Simulation summary

CaLaAuIn (space group F-43m, No. 216) by GGA-PBEsol → frequency of the lowest Γ-point optical mode (negative values denote imaginary frequencies) 44.90 cm^-1, electron-phonon coupling parameter 0.963, conduction-electron mean free path at room temperature 3.077 nm
L12 Ni3Fe (space group Pm-3m) by PBEsol+SOC → magnetization M 1.18 μB per atom [observed: saturation moment per atom = 1.22 μB (single crystal, 300 K, atomically ordered, volume magnetization)]
K<sub>3</sub>NbO<sub>4</sub> (space group I4/mmm, No. 139) by PBEsol+DMFT → max. long-lived d moment (PM state) 0.041 μ_B, largest instantaneous d-electron local moment 1.411 μ_B
L1₂-ordered Pd<sub>3</sub>Ag by r2SCAN meta-GGA (remark: without LO-TO splitting) → top zone-centre optical mode 208 cm^-1
ordered W<sub>0.5</sub>Mo<sub>0.5</sub>S<sub>2</sub> (space group P-6m2, No. 187) by PET-OMAD-S+D3(BJ) (machine-learned potential) (remark: without LO-TO splitting) → top zone-centre optical mode 468 cm^-1
VIr<sub>3</sub> (space group P6<sub>3</sub>/mmc, No. 194) by GGA-PBEsol → formation energy from the elements -0.51 eV/atom
Sn<sub>2</sub>PbSi (space group I-42d, No. 122), +2% axial strain in the [110] direction by r2SCAN meta-GGA → DOS near E<sub>F</sub> (about ±0.2 eV) 0.051 states/eV per atom, E(ε) − E(0) 2.645 meV/atom, uniaxial stress σ (positive in tension) 1.301 GPa
TiRhAl2 (space group P-6m2) by WC → formation energy from the elements -0.52 eV/atom
Sc<sub>2</sub>HfAlC (space group P4/mmm, No. 123) by DFT-LDA → DOS near E<sub>F</sub> (about ±0.4 eV) 0.405 states/eV per atom
Lu<sub>3</sub>Bi<sub>2</sub>SbO<sub>6</sub> (space group C2/m, No. 12) by SevenNet-0 (machine-learned potential) → maximum phonon frequency at Γ (simulation cell) 531.3 cm^-1, mixing enthalpy with respect to R-3m LuBiO<sub>2</sub> and R-3m LuSbO<sub>2</sub> -1.032 meV/atom
Pt<sub>2</sub>ZrS<sub>4</sub>Te<sub>2</sub> (space group P3m1, No. 156), in the Hf<sub>2</sub>ZrS<sub>4</sub>Te<sub>2</sub> lattice by rVV10 → average nearest-neighbour interatomic distance 2.580 Å, d<sub>avg</sub> (Pt site to first-shell neighbours) 2.490 Å
Zr<sub>3</sub>S<sub>5</sub>Se (space group Cm, No. 8) by HSE06+D3(BJ) → calculated E<sub>g</sub> (direct) 1.428 eV
AgTaO3 (space group C2/m) by r2SCAN meta-GGA → mass per unit volume 7.820 g/cm^3, average nearest-neighbour interatomic distance 1.960 Å, a-axis length 9.524 Å, cell parameter along the b axis 8.348 Å, cell length c 7.214 Å, average of the 2 shortest interatomic distances from the Ag site 2.138 Å [observed: AgTaO3 (perovskite type): density = 9.244 g/cm³ (X-ray cell volume)]
BaRhGe<sub>3</sub> (space group Fmm2, No. 42) by BEEF-vdW → average volume per atom 22.0 Å3/atom
CuAlSiSe<sub>4</sub> (space group I-4, No. 82) by HSE06 hybrid DFT → average volume per atom 22.9 Å3/atom
Sr2Ca2Pb2P2BiSb (space group Cm) by r2SCAN+SOC → formation energy from the elements -0.80 eV/atom